According to optB86b-vdW, a neutral O interstitial in PbRu3O8 (Cmmm) (24-atom cell, from the pure elements) (remark: doubtful: it includes the strain energy of another functional's geometry) has a defect formation enthalpy ΔH_f of 1.06 eV. According to PBEsol, a neutral C vacancy (site 1 of 3) in 6H-SiC (P63mc) (48-atom cell, C-rich) has a defect formation enthalpy ΔH_f of 3.97 eV. According to MACE-MPA-0+D3(BJ) (machine-learned potential), a neutral W-on-Mo antisite (next to 5 S and 1 Se) in W2Mo2S7Se (Pm) (24-atom cell, from the pure elements) has a defect formation enthalpy ΔH_f of 0.14 eV. At the optB86b-vdW level, a neutral V(Hf) center (site 1 of 2) in ZrHf₃O₈ (Pmm2) (24-atom supercell, referenced to the pure elements) (remark: doubtful: it includes the strain energy of another functional's geometry) shows a defect formation enthalpy ΔH_f of 16.70 eV. At the LDA level, a neutral Yᵢ center in AlYO₃ (R32) (40-atom supercell, referenced to the pure elements) (remark: doubtful: it includes the strain energy of another functional's geometry) shows a defect formation enthalpy ΔH_f of 2.25 eV. At the PBEsol level, a neutral V(Ti) center in Ti₂ZrN₃ (P-3m1) (24-atom supercell, referenced to the pure elements) shows a defect formation enthalpy ΔH_f of 4.13 eV. According to PET-OMat-S (machine-learned potential), a neutral Co-on-Al antisite (next to 8 Al and 4 Mo) in TiMoCoAl5 (P4/mmm) (32-atom cell, from the pure elements) has a defect formation enthalpy ΔH_f of 1.07 eV. At the PET-OMat-S (machine-learned potential) level, a neutral V(N) center (site 4 of 6) in Al₅GaN₆ (Cm) (24-atom supercell, referenced to the pure elements) shows a defect formation enthalpy ΔH_f of 3.60 eV.